DFT results

Calculations on ordered PtIn1.5Al0.5 (No. 224) with DFT (r2SCAN) yield a density of 10.13 g/cm³, a cohesive energy of 4.32 eV/atom and a states at Fermi level of 0.373 per eV per atom.

With DFT (r2SCAN), we obtain for KSrF3 (No. 161) a density of 3.14 g/cm³, an energy above competing phases of 68 meV/atom and a cohesive energy of 4.70 eV/atom.

With DFT (r2SCAN), we obtain for NaBa2H2I3 (No. 139) a density of 4.47 g/cm³, an energy above competing phases of 23 meV/atom and a cohesive energy of 3.13 eV/atom.

With DFT (r2SCAN), we obtain for LaGa2 (No. 191) a density of 6.43 g/cm³ and a states at Fermi level of 0.45 per eV per atom.

Calculations on NaMg4AlP4 (No. 164) with LAK yield a density of 2.24 g/cm³.

Calculations on Th2RuPdBi2 (No. 115) with r²SCAN+rVV10 yield a density of 11.53 g/cm³, an energy above competing phases of 17 meV/atom and a cohesive energy of 5.58 eV/atom.

In the lab, Pb2SiO4 (C2) shows a density of 7.62 g/cm³ (M' form, single crystal). With DFT (r2SCAN), we obtain for Pb2SiO4 (No. 5) a density of 6.64 g/cm³.

With DFT (r2SCAN), we obtain for TiTaH3 (No. 160) a density of 9.05 g/cm³, a cohesive energy of 4.28 eV/atom and a states at Fermi level of 0.328 per eV per atom.

With DFT (r2SCAN), we obtain for Nb3MoC4 (R-3m) a density of 7.97 g/cm³, an energy above competing phases of 82 meV/atom, a cohesive energy of 7.36 eV/atom and a states at Fermi level of 0.39 per eV per atom.

Calculations on BaPtBiAs (Cmcm) with r²SCAN+rVV10 yield a density of 9.66 g/cm³, an energy above competing phases of 38 meV/atom, a cohesive energy of 4.34 eV/atom and a states at Fermi level of 0.38 per eV per atom.

In the lab, ZnMoO4 (P-1) shows a density of 4.34 g/cm³. With DFT (r2SCAN), we obtain for ZnMoO4 (No. 82) (no spin) a density of 2.50 g/cm³ and a cohesive energy of 5.02 eV/atom.

Calculations on Th7In9 (No. 38) with DFT (r2SCAN) yield a density of 9.75 g/cm³, an energy above competing phases of 40 meV/atom, a cohesive energy of 4.36 eV/atom and a states at Fermi level of 0.65 per eV per atom.

With r²SCAN+rVV10, we obtain for LaBr3(ClO2)2 (No. 2) a density of 4.07 g/cm³, an energy above competing phases of 265 meV/atom and a cohesive energy of 3.14 eV/atom.

Calculations on KIr2As2 (I4/mmm) with r²SCAN+rVV10 yield a density of 9.01 g/cm³, an energy above competing phases of -79 meV/atom, a cohesive energy of 4.95 eV/atom and a states at Fermi level of 0.25 per eV per atom.

As measured, TaSe2 (P-3m1) has a density of 8.569 g/cm³ (1T). With DFT (r2SCAN), we obtain for 1T-TaSe2 a density of 8.07 g/cm³, an energy above competing phases of 30 meV/atom, a cohesive energy of 5.25 eV/atom and a states at Fermi level of 0.56 per eV per atom.

Calculations on EuCoO3 (No. 74) with DFT (r2SCAN) yield a density of 8.18 g/cm³ and a cohesive energy of 5.32 eV/atom.